Within MS2, CrPt2Al (space group P4/mmm) is found to have a computed Eg of 0.00 eV.

Within HSE06+D3(BJ), C6H14Cl2N2O2Zn (space group P-1) (at 3 GPa) is found to have a computed Eg of 5.61 eV.